Calculated properties

Within HSE06 on r2SCAN geometries, an O atom (bonded to 3 In and 1 Ga; 3.14 Å from the defect) at an O vacancy (charge 0; the missing O was bonded to 2 Ga and 1 Zn; nearest metals Ga at 1.4 Å, Ga at 1.6 Å, Zn at 2.2 Å, Ga at 3.3 Å and In at 3.3 Å) in amorphous InGaZnO4 with a low mass density of 5.24 g cm⁻³ (remark: such values missed their lab check; a learned potential made the glass; the sign means little, as η is near 1) is found to have a C_Q (e²qQ/h) of ¹⁷O of 2.61 MHz.